When gaseous NbF5(NHMe2)⁻ (doublet, anion of: (dimethylamine)pentafluoroniobium) is calculated with ωB97X-D3(BJ), the Hirshfeld charge on the Nb atom is 0.72 e, the least positive Hirshfeld charge on one F atom is -0.39 e, the most positive Hirshfeld charge on one F atom is -0.32 e, the Hirshfeld charge on the dimethylamine ligand is 0.08 e, the Hirshfeld spin population on the Nb atom is 0.81 and the lowest Hirshfeld spin population on one F atom is 0.00.